HfTiV2N4 [P2/m], +2% biaxial strain in the (001) plane / MACE-MPA-0 (machine-learned potential) / cell volume per atom: 9.8 Å3/atom